{"formula": "tetragonal V-Au compound VAu4(110) surface", "sg": "I4/m, tetragonal", "case": "9.0-Å-thick slab", "xc": "PBEsol", "surface energy [J/m2]": 1.41}